DFT results

Zn2Be4SeS5 (space group P1, No. 1) by r2SCAN+rVV10 → net magnetic moment μ 0.00 μ_B/atom
LiCd2AlS4 (space group Pmn21) by r2SCAN+rVV10 → net magnetic moment μ 0.00 μ_B/atom